Q: What does scalar-relativistic r2SCAN give for an isolated system of one neutral potassium atom and one neutral tellurium atom (lowest-energy spin-unrestricted solution found)?
A: The twice the total spin projection (2S_z) at 1.3 Å is 1, the twice the total spin projection (2S_z) at 1.4 Å is 1, the twice the total spin projection (2S_z) at 1.5 Å is 1, the twice the total spin projection (2S_z) at 1.6 Å is 1, the twice the total spin projection (2S_z) at 1.8 Å is 1 and the twice the total spin projection (2S_z) at 2 Å is 1.

Q: What does harmonic transition-state theory on rev-vdW-DF2 give for CCCC* dissociation into CCC* and C* on the Al/Rh-terminated RhAl(110) surface (remark: this method missed its lab check on barriers)?
A: The base-10 logarithm of the forward reaction rate constant in s⁻¹ at 200 °C is -11.5, the base-10 logarithm of the forward reaction rate constant in s⁻¹ at 300 °C is -7.3, the base-10 logarithm of the forward reaction rate constant in s⁻¹ at 400 °C is -4.3 and the log10 of the site-normalized backward rate constant in s⁻¹ at unit coverages, 300 °C is 5.0.

Q: What does scalar-relativistic LDA give for an isolated system of one neutral silver atom and one neutral lutetium atom (lowest electronic state obtained, classical binary collision, repulsive part of the potential only, energy in the centre-of-mass frame) (remark: not checked against measurements)?
A: The diffusion cross section at 100 eV is 4.95 Å², the diffusion cross section at 300 eV is 3.26 Å², the diffusion cross section at 1000 eV is 1.93 Å² and the diffusion cross section at 3000 eV is 1.09 Å².

Task: estimate the PBEsol + Boltzmann transport with a constant mean free path result for Pd5HgSe (P4/mmm) (at the r2SCAN equilibrium geometry) (remark: not checked against measurements).
Answer: orbital MR (B ⊥ I, Bλ = 100 T nm, three-axis average) 2.5 %, orbital MR (B ⊥ I, Bλ = 1000 T nm, three-axis average) 54 %, orbital magnetoresistance with field parallel to current (average of three axes, B times mean free path = 100 T nm) 0.67 % and orbital magnetoresistance with field parallel to current (average of three axes, B times mean free path = 1000 T nm) 15 %

Task: estimate the HSE06 result for a W substitutional on Cd in wurtzite cadmium monosulfide (P6_3mc) (remark: spin-orbit coupling matters here, and is left out; less sure for a partly filled d or f shell; a charge may not be stable).
Answer: (3+/2+) defect level above the top of the valence band 0.20 eV and (3+/2+) defect level below the bottom of the conduction band 2.03 eV

Task: estimate the scalar-relativistic r2SCAN result for an isolated pair of neutral K and Sn atoms (lowest electronic state found, positive if the Sn end is positive).
Answer: dipole moment with the atoms 2 Å apart -6.80 D, dipole moment with the atoms 2.2 Å apart -5.10 D, dipole moment with the atoms 2.4 Å apart -6.59 D, dipole moment with the atoms 2.6 Å apart -7.55 D and dipole moment with the atoms 2.8 Å apart -8.29 D

Task: estimate the HSE06 on r2SCAN+rVV10 geometries result for t-ZrO2:Be (P42/nmc) with 3.12% Be on the cation sublattice and 1.56% charge-compensating V_O on the O sublattice (Zr31BeO63 SQS supercell, one configuration, matched to the polar phase's (001) plane at 0% biaxial strain, own lowest-energy orientation) (remark: not checked against measurements; the tetragonal cell is distorted, and is tetragonal only on average).
Answer: calculated VBM–CBM gap (counting any defect levels) 5.60 eV

Task: estimate the PBEsol result for Ru ad-cluster of 3 atoms on Rh(111) (most favorable stacked or standing-up configuration).
Answer: minimum Ru–Ru distance within the cluster 2.21 Å, minimum distance to surface Rh atoms 2.40 Å, total Bader charge of the cluster 0.33 e, net Hirshfeld spin moment of the cluster 0.0 μB and metal–support adhesion energy of the whole cluster, with the free cluster held in its adsorbed shape (positive if bound) 8.79 eV

Q: What does transition-state theory on rev-vdW-DF2//r2SCAN+rVV10 give for the reaction [C2H5O]* + RuCp2 → C5H5* + [C2H5O]Ru(C5H5) (RuCp2 = bis(cyclopentadienyl)ruthenium) at a full inhibitor layer of ethanol (bound by EtOH → C2H5O* + ½ H2; 4.7 per nm²), less one molecule per cell, on bare Cu(111) surface (10 Pa gas pressure, 1.48 nm² cell) (remark: not checked against measurements; a lower path may exist; an inhibitor lifts off the surface, over an unknown barrier; from a constrained structure, not a true saddle; the true top may be higher; with estimated vibrations)?
A: The base-10 logarithm of the unimolecular rate constant from the adsorbed state in s⁻¹ at 250 °C is -12.8.

Task: estimate the RPBE//rev-vdW-DF2 result for the reaction MoOCl4* + H* → MoOCl3* + HCl* on Si-terminated tetragonal MoSi2(112) (remark: the surface itself rearranges; further bonds break past the saddle).
Answer: activation energy E_a (reference: reactants adsorbed separately) 2.04 eV

Q: What does RPBE//rev-vdW-DF2 give for the reaction CHCHC* → CHC* + CH* on Ir(211)?
A: The forward activation barrier from the adsorbed reactant is 1.45 eV.

Task: estimate the r2SCAN result for an O atom (bonded to 3 In; 3.16 Å from the defect) at an O vacancy (charge +2; the missing O was bonded to 3 In and 1 Ga; nearest metals Ga at 2.2 Å, In at 2.2 Å, In at 2.3 Å, In at 2.6 Å and Ga at 3.4 Å) in amorphous InGaZnO4 (remark: such values missed their lab check; a learned potential made the glass).
Answer: ¹⁷O quadrupole coupling constant (C_Q) 4.17 MHz and asymmetry η_Q of the quadrupole coupling tensor 0.60

Task: estimate the r2SCAN result for the coherent (111) twin boundary in carbon (C) (Fd-3m) (ε_⊥ = −3% (tension positive), energies as enthalpies at the resulting constant normal stress).
Answer: expansion normal to the fault plane 0.033 Å

Task: estimate the PBEsol result for the band of the bend of OH bonded to Al (mixed with the Al-O stretch of OH bonded to Al; torsion of OH2 bonded to Al; the lower in wavenumber of 2 such; 7 modes per cell) on AlN(0001) with OH and H2O coadsorbed in a 3:1 ratio and occupying all top-layer Al sites (computational cell 1.0 nm² in area) (remark: not checked against measurements; the slab has an unscreened polarization field; rough, from few k-points).
Answer: IR intensity per cell summed over both in-plane directions 650 km/mol

Task: estimate the r2SCAN+rVV10 result for perovskite SrZrO3 ((001) film at -1% biaxial strain, space group P21/m) (remark: not checked against measurements).
Answer: relative contribution of O orbitals to the VB edge 0.95, Zr character of the CBM 0.84, Sr character of the CBM 0.09 and O character of the CBM 0.07

Q: What does PBEsol give for Cl substituting for Mo at the coincidence interface of tetragonal MoSi2(110) with β-Si3N4(0001) (1 solute per 0.53 nm², 3:1 surface unit cell match, twist angle 29.9°, Si3N4 strain 3.1% and 2.8%) (remark: not checked against measurements; an idealized interface, with no sites tried inside the Si3N4)?
A: The energy change on moving the solute from a substitutional site in bulk MoSi2 to the most stable segregation site is -5.11 eV.

Q: What does r2SCAN-D4//ωB97X-D3(BJ) give for the gas-phase dissociative ionization e⁻ + nacnac → CH3NC(CH3)CHC(CH3)NCH2⁺ + H + 2 e⁻ (parent molecule: the neutral radical of the N,N'-dimethyl-2,4-pentanediiminato ligand) (remark: not checked against measurements)?
A: The thermochemical threshold at 0 K is 9.41 eV.

Task: estimate the LDA result for cation-substituted wurtzite AlN with 25 Mg and 25 Zr atoms per 100 cation sites and the dopants filling neighboring c-plane layers one at a time (Al24Mg12Zr12N48 periodic cell, no epitaxial constraint, relaxed lattice) (remark: the same calculation in r2SCAN+rVV10 missed its lab check).
Answer: electromechanical coupling coefficient k_t² 11.2 %

Task: estimate the CCSD(T)//ωB97X-D3(BJ) result for the gas-phase ion-pair formation e⁻ + Zr(vinyl)Cl3 → Zr(vinyl)Cl2⁺ + Cl⁻ + e⁻ (remark: not checked against measurements).
Answer: thermochemical threshold at 0 K 8.44 eV

Q: What does detailed balance with unit sticking on rev-vdW-DF2 give for Hf/N-terminated HfN(100) with adsorbed CH3 (remark: this method missed its lab check on binding energies; the program warned about an electronic state)?
A: The log10(k_d/s⁻¹) for desorption at 200 °C is -10.1, the log10(k_d/s⁻¹) for desorption at 300 °C is -5.7 and the log10(k_d/s⁻¹) for desorption at 400 °C is -2.7.

Q: What does PBE0-D3(BJ)//ωB97X-D3(BJ) give for the gas-phase dissociative ionization e⁻ + Bi(OMe)2 → Bi(OMe) + OCH3⁺ (rearranged) + 2 e⁻ (remark: not checked against measurements)?
A: The thermochemical threshold at 0 K is 9.43 eV.

Q: What does a collision-limit estimate on CCSD(T)//PBE0-D3(BJ) give for the gas-phase reaction SiMe3(NHSiMe3) → SiMe3 + NHSiMe3 (remark: not checked against measurements)?
A: The upper bound on log10(k∞/s⁻¹) at 200 °C is -33.1, the upper bound on log10(k∞/s⁻¹) at 300 °C is -23.8 and the upper bound on log10(k∞/s⁻¹) at 400 °C is -17.3.

Task: estimate the B2GP-PLYP-D3(BJ)//ωB97X-D3(BJ) result for gaseous PCl3 (name: phosphorus trichloride) (remark: not checked against measurements).
Answer: adiabatic ionization energy 9.68 eV, adiabatic electron affinity 1.33 eV and VDE of the anion 3.73 eV

Q: What does transition-state theory on HSE06-D3(BJ)//r2SCAN+rVV10 give for the reaction Si-H* + HfCl4 → Si-HfCl3* + HCl on β-Si3N4(0001) with 6.0 Si-H and 6.0 NH per nm² (1.50 nm² cell, gas at 10 Pa) (remark: r2SCAN+rVV10 missed its lab check on sticking probabilities; with estimated vibrations)?
A: The log10 of net reaction events per site per second at 150 °C, disregarding competing reactions is -17.7, the log10 of net reaction events per site per second at 250 °C, disregarding competing reactions is -14.6, the log10 of net reaction events per site per second at 350 °C, disregarding competing reactions is -12.4 and the log10 of net reaction events per site per second at 450 °C, disregarding competing reactions is -10.8.

Task: estimate the optB86b-vdW result for a 5-layer stack of MoS2 in AbA BcB CbC BaB AbA stacking (sites labeled bottom to top, uppercase for anions and lowercase for cations) (remark: not checked against measurements).
Answer: vdW gap d_vdW between layers 1 and 2 from the bottom (atomic plane to atomic plane) 3.038 Å, vdW gap d_vdW between layers 2 and 3 from the bottom (atomic plane to atomic plane) 3.059 Å, vdW gap d_vdW between layers 3 and 4 from the bottom (atomic plane to atomic plane) 3.038 Å and vdW gap d_vdW between layers 4 and 5 from the bottom (atomic plane to atomic plane) 3.059 Å

Task: estimate the HSE06-D3(BJ)//r2SCAN+rVV10 result for the etch step (*NH)2(*O)Si(OH) + HF(g) → (*NH)2(*O)SiF + H2O(g) (HF replacing OH, with a neighbouring group of the surface as the proton's relay) on a-Si2N2O with coverages of 1.7 nm⁻² for NH2, 3.4 nm⁻² for OH and 3.4 nm⁻² for NH (Si site with initial bond lengths Si-O 1.62, 1.66 Å and Si-N 1.70, 1.73 Å, breaking the 1.62 Å bond, 1.18 nm² cell) (remark: not checked against measurements; its edge-sharing tetrahedra may be unusually reactive; one patch of a glass that a learned potential made; one site of one small amorphous model; the surface is metastable, as it has a lower form).
Answer: E(separated products) − E(separated reactants) -0.24 eV

Task: estimate the r2SCAN result for B on Si's site in alpha-quartz SiO2 (P3221) (charge -1) (remark: such values missed their lab check).
Answer: initial-state contribution to the O 1s XPS binding-energy shift from the pristine crystal, averaged over 4 atoms 1.5 Å from the defect centre -2.03 eV, initial-state contribution to the O 1s XPS binding-energy shift from the pristine crystal, averaged over 4 atoms 3.5 Å from the defect centre -0.94 eV, initial-state contribution to the O 1s XPS binding-energy shift from the pristine crystal, averaged over 2 atoms 3.7 Å from the defect centre -0.80 eV and initial-state shift in O 1s core-electron binding energy (ΔCEBE) from its perfect-crystal value, for a single atom 3.8 Å from the defect center -0.92 eV

Q: What does harmonic transition-state theory on optB88-vdW//rev-vdW-DF2 give for the reaction SiI* → I* + Si* on Si-terminated ZrSi2(021) (axes c < a < b) (remark: the same calculation in rev-vdW-DF2 missed its lab check on barriers)?
A: The base-10 logarithm of the forward reaction rate constant in s⁻¹ at 200 °C is 8.3, the base-10 logarithm of the forward reaction rate constant in s⁻¹ at 300 °C is 9.0, the base-10 logarithm of the forward reaction rate constant in s⁻¹ at 400 °C is 9.5 and the log10 of the site-normalized backward rate constant in s⁻¹ at unit coverages, 300 °C is 3.9.

Task: estimate the r2SCAN-D4//ωB97X-D3(BJ) result for gaseous SeS (name: selenium monosulfide) (remark: this method's mean absolute error is over its lab check's limit).
Answer: adiabatic electron affinity 1.70 eV

Q: What does rev-vdW-DF2 give for the formation of CHCHCCHCHC* and an adsorbed hydrogen atom from CHCHCHCHCHC* on silicon-terminated C49-type TiSi2(021) (Miller indices for a < c < b) (remark: the barrier may be far too high, as the path may not begin at the reactant's lowest pose)?
A: The d(C–H) at the transition state for the bond being cleaved is 1.57 Å, the magnitude of the TS imaginary frequency with the slab atoms held fixed is 922 cm^-1, the transition-state net Bader charge of the adsorbate is -3.04 e and the zero-point vibrational energy correction to the forward reaction barrier is -0.16 eV.

Q: What does r2SCAN+rVV10//rev-vdW-DF2 give for the surface reaction MoN(CO)(ads) → MoN(ads) + CO(ads) on Mo/N-terminated β-Mo2N(001) (remark: this method puts whole depositions too far uphill)?
A: The energy change of the surface reaction, each species adsorbed on its own is 0.08 eV.

Task: estimate the r2SCAN result for an In atom (bonded to 5 O; 2.25 Å from the defect) at an O vacancy (charge +2; the missing O was bonded to 2 In and 1 Ga; nearest metals In at 2.3 Å, Ga at 2.4 Å, In at 2.4 Å, In at 2.7 Å and Ga at 3.5 Å) in a-In–Ga–Zn–O with cation ratio In:Ga:Zn = 2:1:1 (remark: such values missed their lab check, which had only other elements; a learned potential made the glass; includes a lasting rearrangement of the glass).
Answer: C_Q(¹¹⁵In) 175 MHz and asymmetry η_Q of the quadrupole coupling tensor 0.89